optB88-vdW gives the Fe-Ni-Ga compound Fe₄NiGa₂ (R3̄m, no. 166) (-0.75% isotropic strain within the (0001) plane) an average DOS within approximately ±0.2 eV of the Fermi level of 0.440 states/eV per atom, a near-EF spin polarization of 13.09 % and a maximum local spin moment of 2.161 Bohr magnetons. HISS predicts that GeC (P3m1, no. 156) (under an applied pressure of 2 GPa) has a calculated minimum direct band gap of 4.935 eV. HSE06 hybrid DFT predicts that MgTe (F-43m) (-4.5% uniaxial strain along [111], other dimensions held) has a calculated minimum direct band gap of 3.243 eV, a total energy per atom referenced to zero strain of 13.63 meV/atom and a σ (uniaxial, tension positive) of -2.891 GPa. Experiment gives unstrained MgTe (zincblende, F-43m) a band gap of 3.4 eV (direct, low temperature). MGGAC predicts that a two-dimensional crystal of ordered MoSSe₀.₅Te₀.₅ (in-plane strain: +2.4%, biaxial) (remark: doubtful) has an ionisation energy of 6.09 eV. r2SCAN meta-GGA predicts that the Ti-Nb-Pt compound TiNbPt₁₄ (P1̄, no. 2) has a theoretical density of 19.44 g/cm³, an average nearest-neighbor distance ⟨dNN⟩ of 2.741 Å, an a of 4.841 Å, a lattice parameter b of 7.353 Å, a cell length c of 7.392 Å and an average distance from the Ti site to its 12 nearest neighbors of 2.763 Å. DFT (PBEsol) predicts that the zinc niobium fluoride ZnNbF₆ (Fm3̄m, no. 225) (-1% isotropic strain within the (001) plane) has a total energy per atom referenced to zero strain of 2.735 meV/atom and an average in-plane stress (tensile positive) of -2.341 GPa. DFT (PBEsol) predicts that Ca4ZnCu5Ga2 (Amm2) has an average volume per atom of 17.5 A^3/atom. DFT (PBEsol) gives Cd₃Hg₄S₃Se₄ (R3m, no. 160) (remark: doubtful) an average DOS within approximately ±0.4 eV of the Fermi level of 0.344 states/eV per atom. HSE06+D3 gives AlGa3Te3Se (Cm) (+1% biaxial strain in the (001) plane, other dimensions held) a calculated band gap Eg of 1.36 eV. DFT (PBEsol) gives SnSeO (P3₁, no. 144) a mh* (harmonic average over directions) of 1.352 m0. r2SCAN meta-GGA gives Sr₄Ga₂Ge₂BiAs (Pm, no. 6) (using the Sr₄Al₂Ge₂BiAs cell parameters) an average DOS within approximately ±0.2 eV of the Fermi level of 0.247 states/eV per atom. AM05 gives the barium iron tin oxide Ba₃FeSn₂O₉ (P3̄m1, no. 164) (under an applied pressure of 10 GPa) a magnetization M of 0.27 μB/atom. WC predicts that TiAu2Al (P4/mmm) (remark: doubtful: it includes the strain energy of another functional's geometry) has a heat of formation of -0.45 eV atom⁻¹. HSE06 hybrid DFT predicts that Ag₁₅P₄S₁₆Cl₃ (I4̄3d, no. 220) (+3% isotropic strain within the (110) plane) has a theoretical density of 4.532 g/cm³, an average nearest-neighbor distance ⟨dNN⟩ of 2.308 Å, a minimum first-shell coordination distance d_min of Cl of 2.642 Å, a longest Cl bond length in the first coordination shell of 2.691 Å and a lattice strain perpendicular to the (110) planes of -3.704 %. HSE06 hybrid DFT gives the barium chromium molybdenum oxide BaCrMoO₆ (Cm, no. 8) (using the CaCrMoO₆ cell parameters) a magnetization M of 0.22 μB/atom. MACE-MPA-0 (machine-learned potential) predicts that the Pt-Ni-Hg compound Pt₄NiHg (P4/mmm, no. 123) has a heat of formation of 0.01 eV atom⁻¹.